## rhombohedral Bi (space group R-3m), +0.75% uniaxial strain along [11-20]
PBEsol+D3(BJ) results
remark: doubtful: the k-mesh, or the interpolation on it, may be too coarse
density of states within about 0.2 eV of the Fermi level: 0.109 states/eV per atom

## C8H8N2O2 (space group C2/c)
r²SCAN+D3(BJ) results
lowest optical phonon at the zone centre (negative if imaginary): 66.63 cm⁻¹

## Pt3Fe (space group R-3m)
r²SCAN+rVV10 results
density of states within about 0.2 eV of the Fermi level: 0.840 states/eV per atom
mean Fermi velocity: 4.877 10⁵ m/s
spin polarisation near the Fermi level: -17.93 %
largest spin moment on one atom: 3.276 μB
measured: Pt3Fe (Pm-3m): ordered moment 3.3 μB (for Fe)

## AlPtCoZr (space group F-43m), on the lattice of TiCoPtAl
DFT (r2SCAN) results
calculated band gap: 0.0 eV

## K3NaAg2SbBi (space group Pm), Pm order with 52% unlike pairs
hybrid DFT (HSE06) results
lattice constant a: 6.872 Å
lattice constant b: 6.191 Å
lattice constant c: 6.498 Å
density: 4.219 g/cm³
mean distance to the nearest neighbour: 3.126 Å

## CoY3C4 (space group C2/m)
hybrid DFT (HSE06) results
calculated band gap: 0.0 eV

## YbI2 (space group Pnma)
DFT (r2SCAN) results
volume: 39 Å³/atom

## Sn2CdMgCs4 (space group C2/m), C2/m order with 100% unlike pairs
PET-OMAD-S (machine-learned potential) results
volume: 44 Å³/atom

## Sn3Hf2Se10 (space group C2/m), -1.5% biaxial strain in the (001) plane
rev-vdW-DF2 results
density of states within about 0.4 eV of the Fermi level: 0.314 states/eV per atom
energy relative to the unstrained cell: 2.874 meV/atom
mean in-plane stress, positive in tension: -1.210 GPa

## MnFe3PtNi3 (space group Imm2), -0.5% biaxial strain in the (001) plane
DFT-PBEsol results
volume: 11 Å³/atom

## Cd2Li2KRbTe4 (space group C222)
hybrid DFT (HSE06) results
transverse speed of sound in a polycrystal: 1.334 km/s
elastic Debye temperature: 139.6 K

## InAu2SeS2 (space group Cc), on the lattice of Cu2InSeS2
vdW-DF-cx results
calculated band gap: 0.0 eV